Computed values

At the r2SCAN level, a neutral P-site vacancy in La8As3P3N (R-3m) (30-atom host supercell) shows a mean outward relaxation of the nearest neighbours around the defect of 0.042 Å and a largest host-atom relaxation distance of 0.138 Å.
At the r2SCAN level, a neutral Y-site vacancy in Y2Ir3Ga (P63/mmc) (36-atom host supercell) shows a mean outward relaxation of the nearest neighbours around the defect of -0.048 Å and a largest host-atom relaxation distance of 0.804 Å.
At the r2SCAN level, a neutral Pd-on-Cu antisite (site 5 of 7) in Pd3Cu13 (Amm2) (32-atom cell) shows a mean outward relaxation of the nearest neighbours around the defect of 0.034 Å and a largest host-atom relaxation distance of 0.085 Å.
At the r2SCAN level, a neutral Mo antisite on the Ir site (site 1 of 2) in Mo3RuIrPt (Amm2) (36-atom host supercell) shows a mean outward relaxation of the nearest neighbours around the defect of 0.003 Å and a largest host-atom relaxation distance of 0.026 Å.
According to r2SCAN, a neutral Sr antisite on the La site (site 1 of 2) in SrLa2ZrO6 (R3) (70-atom host supercell) has a mean outward relaxation of the nearest neighbours around the defect of 0.086 Å and a largest host-atom relaxation distance of 0.089 Å.
According to r2SCAN, a neutral Sc antisite on the Zn site in ScPtZn (P31m) (27-atom host supercell) has a mean outward relaxation of the nearest neighbours around the defect of 0.012 Å and a largest host-atom relaxation distance of 0.195 Å.
At the r2SCAN level, a neutral Ti-site vacancy in Ti3AuC (Pm-3m) (40-atom host supercell) shows a mean outward relaxation of the nearest neighbours around the defect of 0.007 Å and a largest host-atom relaxation distance of 0.155 Å.
According to r2SCAN, a neutral Pt antisite on the Rh site in Rh2Pt (I4/mmm) (27-atom host supercell) has a mean outward relaxation of the nearest neighbours around the defect of 0.017 Å and a largest host-atom relaxation distance of 0.019 Å.
According to HSE06, a neutral F-site vacancy in LiCaGaF6 (P312) (27-atom host supercell) has a mean outward relaxation of the nearest neighbours around the defect of 0.064 Å and a largest host-atom relaxation distance of 0.253 Å.
At the r2SCAN level, a neutral Pd antisite on the Y site (8-fold site) in Y3Ir2Pd (Cmmm) (24-atom host supercell) shows a mean outward relaxation of the nearest neighbours around the defect of 0.181 Å and a largest host-atom relaxation distance of 0.338 Å.
According to r2SCAN, a neutral O-site vacancy (site 2 of 5) in silver bismuth tungstate (C2/m) (24-atom host supercell) has a mean outward relaxation of the nearest neighbours around the defect of -0.280 Å and a largest host-atom relaxation distance of 1.289 Å.
At the r2SCAN level, a neutral Mg-site vacancy (site 2 of 2) in Mg3Zn4O7 (C2) (28-atom host supercell) shows a mean outward relaxation of the nearest neighbours around the defect of 0.217 Å and a largest host-atom relaxation distance of 0.232 Å.
According to r2SCAN, a neutral Pd-site vacancy in V6PdAl (Pm-3) (32-atom host supercell) has a mean outward relaxation of the nearest neighbours around the defect of -0.059 Å and a largest host-atom relaxation distance of 0.074 Å.
According to r2SCAN, a neutral Ti antisite on the vanadium site (next to 4 Ti and 4 V) in TiV2Ir (F-43m) (32-atom host supercell) has a mean outward relaxation of the nearest neighbours around the defect of 0.042 Å and a largest host-atom relaxation distance of 0.046 Å.
According to r2SCAN, a neutral W antisite on the Ti site (next to 8 Ti and 6 W) in Ti3W5 (C2/m) (24-atom host supercell) (remark: doubtful: a label or description may not fit the structure that was computed) has a mean outward relaxation of the nearest neighbours around the defect of -0.015 Å.
According to r2SCAN, a neutral Zn-site vacancy (site 2 of 2) in ordered Mg0.5Zn0.5O (Cmmm) (24-atom host supercell) has a mean outward relaxation of the nearest neighbours around the defect of 0.125 Å and a largest host-atom relaxation distance of 0.153 Å.
According to r2SCAN, a neutral vanadium-site vacancy (next to 4 Cr and 4 Mo) in V4MoCr3 (Pmmm) (32-atom host supercell) has a mean outward relaxation of the nearest neighbours around the defect of -0.070 Å and a largest host-atom relaxation distance of 0.113 Å.
According to r2SCAN, a neutral Hf-site vacancy in Mg2Sc3Hf (P4/mmm) (24-atom host supercell) has a mean outward relaxation of the nearest neighbours around the defect of -0.045 Å and a largest host-atom relaxation distance of 0.615 Å.
According to r2SCAN, a neutral Sr-on-Rh antisite in SrRhNiGa2 (I-4m2) (25-atom cell) has a mean outward relaxation of the nearest neighbours around the defect of 0.312 Å and a largest host-atom relaxation distance of 0.317 Å.
At the r2SCAN level, a neutral Zr-on-Mg antisite in MgZr2Sn (I4/mmm) (36-atom cell) shows a mean outward relaxation of the nearest neighbours around the defect of -0.016 Å and a largest host-atom relaxation distance of 0.037 Å.
According to r2SCAN, a neutral Se-site vacancy in ruthenium diselenide (Pa-3) (24-atom host supercell) has a mean outward relaxation of the nearest neighbours around the defect of -0.009 Å and a largest host-atom relaxation distance of 0.331 Å.
At the PBEsol level, a neutral S-site vacancy (site 1 of 6) in ScIn3S6 (P21/m) (40-atom host supercell) shows a mean outward relaxation of the nearest neighbours around the defect of -0.279 Å and a largest host-atom relaxation distance of 0.642 Å.
At the PBEsol level, a neutral As antisite on the Ga site (site 2 of 7) in Ga7P2As4Sb (Cm) (42-atom host supercell) shows a mean outward relaxation of the nearest neighbours around the defect of 0.122 Å and a largest host-atom relaxation distance of 0.156 Å.
At the r2SCAN level, a neutral Ga-site vacancy in Ba2PtGa (R3m) (28-atom host supercell) shows a mean outward relaxation of the nearest neighbours around the defect of 0.312 Å and a largest host-atom relaxation distance of 0.313 Å.